First-principles data

According to r²SCAN+rVV10, Mo(CO)6 adsorbed on a full inhibitor layer of CF3COOH (bound by CF3COOH + NH2* → C2O2F3* + NH3; 3.4 per nm²) on amorphous Si3N4 with 4.3 NH2 and 4.3 NH per nm² (1.16 nm² cell) (remark: one patch of a glass that a learned potential made; the slab has a lower form) has a shortest distance from the molecule's C to an inhibitor's F of 2.77 Å, a height of the precursor's Mo above the undisturbed layer's top heavy atom of 0.0 Å and a net Bader charge of the adsorbed molecule of 0.01 e.
According to r²SCAN+rVV10, tricarbonyl(trimethylenemethane)ruthenium adsorbed on a full inhibitor layer of CF3COOH (bound by CF3COOH → C2O2F3* + ½ H2; 6.3 per nm²), less one molecule per cell, on Ru (0001), bare (1.57 nm² cell) has a shortest distance from the molecule's C to an inhibitor's F of 2.99 Å, a height of the precursor's Ru above the undisturbed layer's top heavy atom of 3.8 Å and a net Bader charge of the adsorbed molecule of 0.03 e.